{"formula": "Ga dangling bond with N_3 back-bonding and an added Br, near the SiO2/GaN interface on the polar faces", "case": "0.7 Å from the SiO2/Ga-face GaN(0001) interface (interface 1), on the GaN side", "xc": "HSE06 hybrid DFT", "remark": "one site in one model; the passivant doesn't stay bonded at the defect; the defect moves or rebonds away from this site; this method missed its lab check", "isotropic Ga-69 hyperfine coupling constant of the atom with the largest spin density, charge state -1 [MHz]": 3641.0}